Q: What does r²SCAN give for Pb3Zr5O in P63/mcm, hexagonal?
A: The net magnetic moment μ is 0.00 μB per atom.

Q: What does r²SCAN give for Mo2WC3 in P4/mmm, tetragonal?
A: The net magnetic moment μ is 0.00 μB per atom.

Task: estimate the r2SCAN+rVV10 result for Cd2HgF6 in Immm, orthorhombic.
Answer: net magnetic moment μ 0.00 μB per atom

Q: What does r²SCAN give for P2O3 in P21/c, monoclinic?
A: The net magnetic moment μ is 0.00 μB per atom.

Q: What does r²SCAN give for Mg38GeO40 in P2/m, monoclinic?
A: The net magnetic moment μ is 0.00 μB per atom.

Q: What does r2SCANh give for Lu7GeNb7WO32 in P1?
A: The net magnetic moment μ is 0.00 μB per atom.

Task: estimate the r2SCAN+rVV10 result for Na2Tl4Sr9O12 in C2/m.
Answer: net magnetic moment μ 0.00 μB per atom

Q: What does r²SCAN give for OsPdSbTe3 in P21, monoclinic?
A: The net magnetic moment μ is 0.00 μB per atom.

Q: What does r2SCAN+rVV10 give for Mg3Y6O2N2Se6F2 in P-1, triclinic?
A: The net magnetic moment μ is 0.00 μB per atom.

Q: What does r²SCAN give for IrRuMg2Si2 in P-4m2, tetragonal?
A: The net magnetic moment μ is 0.00 μB per atom.

Q: What does r²SCAN give for BaSrTiO4 in Pnma?
A: The net magnetic moment μ is 0.00 μB per atom.

Q: What does r2SCAN+rVV10 give for ZrSn2Te4 in Pbam?
A: The net magnetic moment μ is 0.00 μB per atom.

Q: What does r²SCAN give for HfSc2Au2Ba4O8 in C2/m, monoclinic?
A: The net magnetic moment μ is 0.00 μB per atom.

Task: estimate the r2SCAN+rVV10 result for CdBeSe2 in P41212.
Answer: net magnetic moment μ 0.00 μB per atom

Task: estimate the HSE06+D3 result for Ca3Sn2GeTe6 in P-3m1.
Answer: net magnetic moment μ 0.00 μB per atom

Q: What does r²SCAN give for AcPdH3 in Pm-3m?
A: The net magnetic moment μ is 0.00 μB per atom.

Q: What does HSEsol give for Bi2Sb2F15 in P1, triclinic?
A: The net magnetic moment μ is 0.00 μB per atom.

Task: estimate the r²SCAN result for BeZnF4 in I41/a, tetragonal.
Answer: net magnetic moment μ 0.00 μB per atom

Q: What does r2SCAN+rVV10 give for CaBi2O6 in P-31m?
A: The net magnetic moment μ is 0.00 μB per atom.

Task: estimate the HSE06 result for BaLi2O2 in P4/mbm, tetragonal.
Answer: net magnetic moment μ 0.00 μB per atom

Task: estimate the r²SCAN result for Mo5Ti15N19 in P4/m, tetragonal.
Answer: net magnetic moment μ 0.00 μB per atom

Task: estimate the r2SCAN+rVV10 result for Ca3MgSnTe5 in P3m1.
Answer: net magnetic moment μ 0.00 μB per atom

Task: estimate the r²SCAN result for KWO3F in P-6.
Answer: net magnetic moment μ 0.00 μB per atom

Task: estimate the r²SCAN result for W4Ta3C3 in I4/mmm, tetragonal.
Answer: net magnetic moment μ 0.00 μB per atom